First-principles data

In5ZnTe8 (space group C2, no. 5), neutral F interstitial defect (F_i), 28-atom supercell, elemental reference states by DFT-LDA (remark: doubtful: it includes the strain energy of another functional's geometry) -> defect formation energy -4.02 eV
Ta5HfC5 (space group C2/m, no. 12), neutral N interstitial defect (N_i), 33-atom supercell, elemental reference states by BEEF-vdW (remark: doubtful: it includes the strain energy of another functional's geometry) -> defect formation energy -1.23 eV
ordered Sn0.25Ge0.75 (space group R3m, no. 160), neutral Ge monovacancy (VGe) (site 3 of 6), Ge-rich environment, 32 atoms per supercell by DFT-LDA (remark: doubtful: it includes the strain energy of another functional's geometry) -> defect formation energy 2.48 eV
RuRh3Al4 (space group Pmmm), neutral Rh vacancy (site 2 of 2), 32-atom cell, from the pure elements by r²SCAN+D3(BJ) -> defect formation energy 2.88 eV
KSe (space group P-62m), neutral K interstitial, 36-atom cell, K-rich by DFT (PBEsol) -> defect formation energy -0.67 eV
ordered Sn0.125Si0.375Ge0.5 (space group Pm, no. 6), neutral Si monovacancy (VSi) (site 1 of 6), 32-atom supercell, elemental reference states by DFT (PBEsol) (remark: doubtful) -> defect formation energy 1.84 eV
Nb2ZrMgO8 (space group C2, no. 5), neutral antisite Mg on the Nb sublattice (MgNb) (site 2 of 2), 24-atom supercell, elemental reference states by HSE06 hybrid DFT (remark: doubtful: it includes the strain energy of another functional's geometry) -> defect formation energy 8.86 eV
Zn2Pt3La2 (space group P2_1/m, no. 11), neutral La monovacancy (VLa) (12-fold site), 28-atom supercell, elemental reference states by AM05 (remark: doubtful: it includes the strain energy of another functional's geometry) -> defect formation energy 4.03 eV
BaGeAs2O8 (space group C2/m), neutral O vacancy (site 3 of 3), 36-atom cell, from the pure elements by HSE06 hybrid DFT (remark: doubtful: two programs disagree under PBEsol) -> defect formation energy 2.91 eV
ZrNb2N3 (space group P-6m2), neutral Nb-on-Zr antisite, 48-atom cell, from the pure elements by optB88-vdW (remark: doubtful: it includes the strain energy of another functional's geometry) -> defect formation energy 1.07 eV
VW2TaS8 (space group P3m1), neutral V interstitial, 36-atom cell, from the pure elements by r²SCAN+D3(BJ) (remark: doubtful: the cell's symmetry or starting geometry may have kept it from a lower structure) -> defect formation energy 1.62 eV
AgRhMg3 (space group Cmcm, no. 63), neutral Rh monovacancy (VRh), 30-atom supercell, elemental reference states by PET-OMat-S (machine-learned potential) -> defect formation energy 1.23 eV